DFT results

crystal	space group	method	calculated band gap [eV]
ordered In$_{0.2}$Al$_{0.8}$As$_{0.2}$Sb$_{0.4}$P$_{0.4}$	Imm2, no. 44	r2SCANh	1.57